crystal & space group & method & remark & ΔE (vs. C2/c phase) [meV atom⁻¹] \\
\hline
stishovite (SiO$_2$) & No. 136 & rigid-ion Morse (force field) & doubtful & 276.7 \\
rammelsbergite (NiAs$_2$) & No. 58 & r2SCAN meta-GGA & doubtful: it includes the strain energy of another functional's geometry & -95.38 \\
NaSi & No. 225 & r2SCAN meta-GGA & doubtful: it includes the strain energy of another functional's geometry & 1060 \\
ilmenite-type LiTaO$_3$ & - & r2SCAN meta-GGA & doubtful: it includes the strain energy of another functional's geometry & -18.06 \\
SbO$_2$ & No. 33 & DFT (PBEsol) & - & 0.34 \\
ilmenite-type MgGeO$_3$ & - & rigid-ion Morse (force field) & - & -33.80 \\
α-quartz GeO2 & P3221 & SevenNet-l3i5+D3(BJ) (machine-learned potential) & - & -44.67 \\
ilmenite-type LiNbO$_3$ & No. 148 & MACE-MPA-0 (machine-learned potential) & - & -17.45 \\
R-Nb$_2$O$_5$ & - & DFT (PBE) & doubtful: it includes the strain energy of another functional's geometry & -15.33 \\
Hf$_2$N$_2$O & No. 11 & r2SCAN meta-GGA & - & 38.84 \\
AgSe & Cccm & DFT (PBEsol) & doubtful: it includes the strain energy of another functional's geometry & 32.64 \\
VPO$_5$ & No. 129 & PET-OMat-S+D3(BJ) (machine-learned potential) & - & -31.22 \\
YMn2O4 & I41/a, tetragonal & SevenNet-l3i5 (machine-learned potential) & not the ground state & 48.37 \\